DFT results

According to AM05, YAu3Ge (P4mm) has an energy of formation of -0.5 eV/atom.
At the PET-OMat-S (machine-learned potential) level, Ta4ZnAlN2 (P-6m2) (remark: without LO-TO splitting) shows a top optical phonon of 593 cm-1.